crystal; symmetry; case; method; remark; result
CsAuMgTe2; Cmme, no. 67; (010) in-plane biaxial strain of +1.5%; SevenNet-0 (machine-learned potential); -; V/N 39 Å³/atom
Rh5Cd; P4/mmm, no. 123; -; LDA; -; DOS near E_F (about ±0.4 eV) 1.283 states/eV per atom
ordered Sr0.5Ca0.5F2; P4/mmm, no. 123; -; evGW@r2SCAN; -; calculated bandgap energy 11.6 eV
Mg6HfO8; Fm-3m, no. 225; -; HLE16; doubtful; hole eff. mass (directional harmonic avg.) 2.518 mₑ
NbAl; Cmcm; -; PBEsol; -; "DOS near E_F (about ±0.2 eV) 0.353 states/eV per atom; average Fermi velocity 4.588 10⁵ m/s"
Pd3Se2; R32, no. 155; pressure: 7.5 GPa; r²SCAN; -; V/N 18 Å³/atom
ordered CdSe0.25Te0.75; Pm, no. 6; (001) in-plane biaxial strain of -0.5%; bond-order (force field); -; V/N 32 Å³/atom
Sr2CuZnO4; P4/mmm, no. 123; at the lattice parameters of Ba2CuZnO4; PBEsol; -; DOS near E_F (about ±0.2 eV) 0.089 states/eV per atom
V2Ni2PtPd; Pmm2; -; PBEsol; -; DOS near E_F (about ±0.2 eV) 0.830 states/eV per atom
Au3Zn; Cmmm, no. 65; at the lattice parameters of Au3Ag; HSE03; -; calculated bandgap energy 0.0 eV
ordered Hf1.5Zr0.5NS; P3m1, no. 156; -; r²SCAN; -; ΔE_f -1.7 eV atom⁻¹
MnGaGe; P4/nmm; -; HISS; -; calculated bandgap energy 0.0 eV